Simulation summary

CaBi2O5 (Pbca); HSE06 hybrid DFT; theoretical band gap 1.68 eV